We ran HSE on NbIr$_{2}$Co in P4/mmm, no. 123 and found that its N(E) within ~0.2 eV of E$_{F}$ is 0.283 states/eV per atom and its avg. Fermi velocity v$_{F}$ is 6.425 10⁵ m/s.